Computed values

Within PBE, the (11-20) surface of GaAl2As3 (space group P3m1) (10.0 Å film) (remark: doubtful: it includes the strain energy of another functional's geometry) is found to have a surface energy of 0.66 J/m2.

Within LDA, the (100) surface of orthorhombic MnCoSi (space group Pnma) (11.4 Å film) (remark: doubtful: it includes the strain energy of another functional's geometry) is found to have a surface energy of 2.88 J/m2.

ordered AlP0.5Sb0.5 (11-20) (space group R3m) (film thickness 10.3 Å) was studied in r2SCAN+D3(BJ), where its surface energy equals 0.79 J/m2.

CoFeB2 (010) (space group Amm2) (film thickness 8.6 Å) was studied in SevenNet-l3i5 (machine-learned potential), where its surface energy equals 2.71 J/m2.

Experimentally, Ag (Fm-3m) has a mean surface energy of 1.1 J/m² (solid-vapour, at the melting point). Within EAM (force field), fcc Ag (001) (film thickness 10.1 Å) is found to have a surface energy of 0.94 J/m2.

Pb2AlCo2 (10-10) (space group P-3m1) (film thickness 10.4 Å) was studied in LDA, where its surface energy equals 1.69 J/m2.

Within rigid-ion Morse (force field), ordered Mg0.5Zn0.5O (11-20) (space group R-3m) (film thickness 7.4 Å) is found to have a surface energy of 1.98 J/m2.

The (001) surface of Al4GeO8 (space group C2/m) (15.2 Å film) was studied in SevenNet-0 (machine-learned potential), where its surface energy equals 1.34 J/m2.

Within PBE, ordered Ga0.2Al0.8P0.8As0.2 (010) (space group Cm) (film thickness 7.9 Å) is found to have a surface energy of 0.81 J/m2.

Within LDA, HfSiO4 (010) (space group Cmmm) (film thickness 6.5 Å) is found to have a surface energy of 1.31 J/m2.

Within PBEsol, GaNi2As (100) (space group Pmn21) (film thickness 6.9 Å) (remark: doubtful: it includes the strain energy of another functional's geometry) is found to have a surface energy of 1.48 J/m2.

Within PET-OMAD-S (machine-learned potential), FeSi-type ReSi (001) (film thickness 7.1 Å) is found to have a surface energy of 2.57 J/m2.

GaCu2Ba (11-20) (space group R-3m) (film thickness 6.5 Å) was studied in PBE, where its surface energy equals 0.74 J/m2.

Within PET-OMat-S (machine-learned potential), MoK2Cl6 (111) (space group Fm-3m) (film thickness 16.8 Å) is found to have a surface energy of 0.04 J/m2.

Bi2Au (111) (space group Fm-3m) (film thickness 12.3 Å) was studied in PW91 (remark: doubtful: it includes the strain energy of another functional's geometry), where its surface energy equals 0.40 J/m2.

Within LAK, the (001) surface of LiAlO2 (space group P41212) (9.4 Å film) (remark: doubtful: it includes the strain energy of another functional's geometry) is found to have a surface energy of 1.88 J/m2.